Computed values

At the DD-PBE0 on HSE06 geometries level, a vacancy–Ge defect pair (VN–GeGa) in GaN (charge +1, spin 1/2, about C3v symmetry, nucleus: Ga with 4 N at 1.94 to 1.97 Å, 3.23 Å from the atom with the most spin, mean of 3 alike) shows a quadrupole coupling eQVzz/h of ⁶⁹Ga of 11.4 MHz and a net spin on the atom (in its Voronoi cell) of 0.008 electrons.